## diamond cubic silicon (space group Fd3̄m, cubic), nitrogen interstitial complexed with bismuth at a substitutional site, charge 0, Cs symmetry, atom: the defect's N, with 3 Si as neighbours
DFT (r2SCAN) results
single-atom spring constant k_max along the stiffest direction with all other atoms clamped: 44.1 eV/Å²
self-force constant along the middle principal axis with the rest of the lattice frozen: 17.2 eV/Å²
smallest eigenvalue of the on-site force-constant matrix with all other atoms held fixed: 3.10 eV/Å²

## the reaction Ti(NH3)Cl4* → TiCl4* + NH3* on N/Ti-terminated TiN(100)
rev-vdW-DF2 results
remark: this method puts whole depositions too far uphill
energy change of the surface reaction, each species adsorbed on its own: 0.13 eV

## bixbyite indium oxide, calcium replacing indium, charge -1, on the In site with 6 O at 2.18 Å, atom: O with 3 In at 2.09 to 2.20 Å and 1 Ca at 2.31 Å, 2.3 Å from the defect
HSE06 ΔSCF on r2SCAN geometries results
remark: such values missed their lab check
O 1s core-level shift relative to the perfect crystal: -0.70 eV

## non-crystalline InGaZnO₄ formed by cooling at 270 kelvin per picosecond, O atom (bonded to 1 In, 1 Ga and 2 Zn; 3.05 Å from the defect) at an O vacancy holding one H (charge +1; as H on metal; the missing O was bonded to 2 In and 2 Zn; nearest metals Zn at 2.0 Å, Zn at 2.0 Å, In at 2.1 Å, Zn at 3.2 Å and Ga at 3.3 Å)
HSE06 on r2SCAN geometries results
remark: such values missed their lab check; a learned potential made the glass; includes a lasting rearrangement of the glass
¹⁷O quadrupole coupling C_Q (eQV_zz/h): -1.82 MHz

## amorphous In-W-Zn oxide (In:W:Zn = 3:1:2)
DD-PBE0 results
remark: a learned potential made the glass; not checked against measurements; larger cells give narrower gaps
calculated band gap counting localized tail states as band states: 3.68 eV

## thermal atomic layer deposition of Mo₃Si from MoF₆ followed by SiH₃Cl on the Si-terminated Mo₃Si(110) surface, doses: 10 Pa for 2 s then 100 Pa for 10 s, with 5 s purges
a mean-field microkinetic model on r2SCAN+rVV10//rev-vdW-DF2 (worse than guessing on published processes) results
remark: this model missed its lab check; some by-products' volatility is assumed; saturation is unsure, as dense layers rebuild the surface; self-limited growth, off the film's composition; the amount may depend on the film's assumed reach
net growth per cycle of molybdenum at a deposition temperature of 200 °C: 16 atoms/nm²
net growth per cycle of silicon at a deposition temperature of 200 °C: 31 atoms/nm²
net growth per cycle of molybdenum at a deposition temperature of 300 °C: 13 atoms/nm²
net growth per cycle of silicon at a deposition temperature of 300 °C: 26 atoms/nm²
net growth per cycle of molybdenum at a deposition temperature of 400 °C: 17 atoms/nm²
net growth per cycle of silicon at a deposition temperature of 400 °C: 34 atoms/nm²

## dissociative electron attachment to gas-phase W(OH)₄ forming OH⁻ and W(OH)₃
ωB97M-V//ωB97X-D3(BJ) results
remark: not checked against measurements; a ground state's spin is unsure
0 K thermochemical threshold energy: 2.74 eV

## gaseous C5F10O, name: perfluoro(3-methyl-2-butanone)
B2GP-PLYP-D3(BJ)//ωB97X-D3(BJ) results
ionization energy without geometry relaxation: 11.94 eV
adiabatic IP: 11.31 eV
EA_ad: 1.49 eV

## H transfer from adsorbed cyclo[CH₂CH₂CH₂CH₂CH₂CH₂] to the Si-terminated tetragonal MoSi₂(112) surface to form adsorbed cyclo[CH₂CH₂CH₂CH₂CH₂CH]
harmonic transition-state theory on r2SCAN+rVV10//rev-vdW-DF2 results
remark: the same calculation in rev-vdW-DF2 missed its lab check on barriers
log10 of the forward rate coefficient in s⁻¹ at 200 °C: -0.5
log10 of the forward rate coefficient in s⁻¹ at 300 °C: 1.7
log10 of the forward rate coefficient in s⁻¹ at 400 °C: 3.3
log10 of the reverse rate constant in s⁻¹ at 300 °C, per site at unit coverages: -5.8
log10 γ at 300 °C, γ = reaction probability per gas-surface collision: -9.9

## rutile (titanium dioxide), iron replacing titanium, charge +1, spin 3/2, about C2v symmetry, nucleus: O with 1 Fe at 1.77 Å and 2 Ti at 2.11 Å, 1.77 Å from the atom with the most spin
hybrid DFT (HSE06) results
remark: this charge is never the stable one; the ground state is unsure
oxygen-17 hyperfine interaction tensor eigenvalue closest to zero: -10.3 MHz
intermediate-magnitude principal value of the ¹⁷O hyperfine tensor: 16.3 MHz
¹⁷O HFC principal value Aii (greatest in magnitude): -22.2 MHz
core-polarization contribution to the ¹⁷O isotropic hyperfine coupling constant: 1.59 MHz

## an O vacancy with added NH near the interface of amorphous SiO2 on amorphous InGaZnO4 (model 2), 2.3 Å into the amorphous InGaZnO4 from interface 1
DFT (r2SCAN) results
remark: one site in one model; the glass itself may hold the carrier; the passivant doesn't stay bonded at the defect; includes a wider rearrangement of the stack; the same calculation in HSE06 missed its lab check
trap energy ET − EV for the +2/0 transition, with respect to the a-InGaZnO₄ valence band: 0.64 eV

## interstitial C near the interface of SiO₂ with the polar 4H-SiC faces, (0001) and (000-1), 6.1 Å into the 4H-SiC from interface 2, the C face, (000-1), of 4H-SiC against SiO2, bonded to 1 C + 2 Si at charge +2, bonded to 4 Si at charge -2
DFT (r2SCAN) results
remark: one site in one model; the same calculation in HSE06 missed its lab check
defect level (+1/0) above EV of 4H-SiC: 1.15 eV